Calculated properties

r2SCAN gives Al4SiC4(001) surface (Pnma) a surface energy γ of 1.9 J/m2.

r2SCAN+DMFT at 600 K with a fixed double counting, paramagnetic gives Al2CoMn (P4/mmm) a DMFT gap in the paramagnetic phase of 0.0 eV, a largest instantaneous local magnetic moment along one axis from DMFT of 2.66 μ_B and a long-time local moment from DMFT of 2.10 μ_B.

r2SCAN predicts that Rh4CoSi2 (R-3m) has an E_form of -0.6 eV atom⁻¹.

r2SCAN gives YScP2O8 (I-4m2) a bulk modulus K of 157 GPa.